Q: What does PBEsol give for Pt substituting for Ni (site 2 of 2) in MnNi6Sb in P-6m2 (1 in 18) (remark: not the ground state)?
A: The lattice constant a is 5.134 angstrom, the lattice parameter c is 4.154 angstrom, the average distance from the dopant site to its 12 nearest neighbors is 2.601 angstrom and the relative change in volume per atom is 2.197 %.